HfNZr (space group Cmmm) (+2% strain applied along the [010] axis) was studied in r2SCAN (remark: without LO-TO splitting), where its highest zone-center phonon equals 549 cm-1.

cubic Cl$_2$Sr (under biaxial strain of -1% in the (001) plane) was studied in PBEsol (remark: doubtful), where its electron effective mass equals 0.38 m_e.

HfO$_2$ (space group C2/m) (under biaxial strain of -1.6% in the (100) plane) was studied in GLLB-SC (remark: doubtful), where its hole mass (harmonic mean over directions) equals 4.296 m_e.

O$_8$Ru$_3$W (space group P2/m) (under biaxial strain of +1.5% in the (001) plane) was studied in optB86b-vdW, where its calculated band gap equals 0.0 eV.

AlBN$_2$ (space group R32) was studied in LAK (remark: doubtful: it includes the strain energy of another functional's geometry), where its formation energy equals -1.0 eV/atom.

Within PBEsol, CdMnSe$_2$ (space group C2/m) (under biaxial strain of +0.5% in the (010) plane) is found to have a volume of 21 Å³/atom.

Within PBEsol, CdZnS2 (space group R3m) is found to have a hole mass (harmonic mean over directions) of 0.331 m_e.

Within PBE, N$_2$W (space group P6$_3$/mmc) (+2.4% strain applied along the [0001] axis) is found to have a static dielectric constant of 14.

Within HSE06@PBE, CsKH6SnO6 (space group R3) (+1% biaxial strain in the (0001) plane) is found to have a calculated smallest direct gap of 5.504 eV.

A 2D slab of PtSe$_2$ was studied in HSE06@PBE, where its electron affinity equals 4.3 eV.

elpasolite (AlF$_6$K$_2$Na) (-2.25% biaxial (111) strain at constant perpendicular cell length) was studied in HSE06@PBE, where its calculated band gap equals 9.7 eV.

Mg4TeSe3 (space group P-43m) was studied in HSE06@PBE, where its calculated band gap equals 2.9 eV.

B$_4$N$_3$P (space group P$\bar{6}$m2) was studied in rev-vdW-DF2, where its lattice constant a equals 2.728 Å, its lattice constant c equals 13.24 Å, its density equals 2.261 g/cm³ and its mean distance to the nearest neighbour equals 1.575 Å.

Within PBEsol, Cd5Zn2SSe6 (space group R3m) (+1.5% biaxial strain in the (10-10) plane) is found to have a strain normal to the (10-10) plane of -1.557 %.

Within PBEsol, C$_3$GePb$_4$ (space group P$\bar{4}$m2) (under biaxial strain of -1.5% in the (001) plane) is found to have a strain normal to the (001) plane of 1.869 %.

Within PBE, BiCu$_2$Sb (space group P$\bar{6}$m2) is found to have a formation energy of 0.1 eV/atom.